Computed values

With r2SCAN+U, we obtain for NiU2O6 (P321) an E_VBM − E_VBM(opposite spin) of 0.10 eV and a conduction band edge splitting ΔE_c between spin channels of 0.01 eV.
With r²SCAN, we obtain for Y6Pd2O (P21/c) a D(E_F) of 0.84 per eV per atom.
With r²SCAN, we obtain for Hf2MnCo (P4/mmm) a total magnetic moment per atom of 0.1 μ_B/atom.
With r²SCAN, we obtain for TaO2F (Cc) an effective electron mass in the c direction of 0.42 m_e, an electron mass parallel to the b-axis of 0.69 m_e and a m_e* (⊥ bc) of 23 m_e.
With r²SCAN, we obtain for PtAgAu3 (C2/c) an imaginary part of the dielectric constant due to interband transitions at 0.5 eV of 79, an imaginary part of the dielectric constant due to interband transitions at 0.75 eV of 29, an imaginary part of the dielectric constant due to interband transitions at 1 eV of 15, an imaginary part of the dielectric constant due to interband transitions at 1.25 eV of 15, an imaginary part of the dielectric constant due to interband transitions at 1.5 eV of 14 and an imaginary part of the dielectric constant due to interband transitions at 2 eV of 13.
With r²SCAN, we obtain for Cs3CrH6 (Fm-3m) a total magnetic moment per atom of 0.0 μ_B/atom.
Calculations on Cs6GaSb3 (P21/m) with r2SCAN+rVV10 yield a DOS-weighted average of E − E_VBM over occupied Sb 5s states of -7.91 eV, a 5p orbital population per Sb atom (occupied states) of 4.4 and a DOS-weighted average of E − E_VBM over occupied Sb 5p states of -0.89 eV.
Calculations on La3Ag4Ga2 (C2/m) with r²SCAN yield a volume of 24 Å³ per atom.
Calculations on Y2Co3 (Cmce) with r²SCAN yield a total magnetic moment per atom of 0.0 μ_B/atom.
Calculations on Li4RhZrO6 (C2) with r²SCAN yield a mean Li Bader volume of 3.0 Å^3, a mean Rh Bader volume of 10.8 Å^3, a mean Zr Bader volume of 9.8 Å^3 and a mean O Bader volume of 13.6 Å^3.
Calculations on Zr2CuSi2 (C2/m) with r²SCAN yield an E_f of -0.8 eV/atom.
Calculations on Sr2FeAsO6 (Fm-3m) with r2SCAN+U yield a second-order elastic constant C11 of 297 GPa, a second-order elastic constant C12 of 118 GPa and a second-order elastic constant C44 of 130 GPa.
Calculations on NiC6N2H4Br2 (Pmc21) with r2SCAN+rVV10 yield an effective mass of holes in the a direction of 0.39 m_e.
Calculations on La2Mg6Si3 (P-62m) with r²SCAN yield a K_0 of 57 GPa.
With r²SCAN, we obtain for HfO2 (Pbca) a mean Hf Bader volume of 9.8 Å^3 and a mean O Bader volume of 12.4 Å^3.
Calculations on Li6Pd2O7 (P-1) with r2SCAN shifted to the HSE06 gap yield a long-wavelength refractive index of 2.40, a high-frequency dielectric constant of 5.74, a refractive index at 589 nm of 2.65, a long-wavelength birefringence of 0.242, a 589 nm birefringence of 0.387 and a photon energy hν at the 1 per micron onset of direct absorption of 2.62 eV.